Calculated properties

formula & system & method & remark & log10(k_Eyring/s⁻¹) per bond at 80 °C with 1 mol/L pre-associated etchant \\
\hline
HCl-induced Si–O bond scission in Si(CH₃)(OH)₂–OSiH₃ (low-k OSG cluster model) in water & 3 further explicit waters, etchant at 1 mol/L, its parts already together, associative path & PBE0-D3(BJ)/SMD//B3LYP-D4 & this method missed its lab check; the change with temperature is unreliable & -1.4 \\